Simulation summary

Formula & Symmetry & Case & Functional & Result \\
\hline
CaMgSnO4(110) & No. 74 & terminated by a half layer of Ca over 2 O & DFT-r2SCAN & energy of occupied surface states above the valence band maximum 0.31 eV; mean of the two principal surface stresses (tension positive) 0.9 N/m \\
AlxRu1−xP (x = 0.633) & No. 216 & randomly mixed alloy & DFT-r2SCAN & formation energy -0.4 eV atom⁻¹ \\
CoRh4Ga3(010) & No. 47 & terminated by CoRh2Ga over Rh2Ga2 & DFT-r2SCAN & workfunction 4.8 eV \\
GdAg2Si2(001) & No. 139 & terminated by 2 Ag over Si & DFT-r2SCAN & workfunction 4.2 eV \\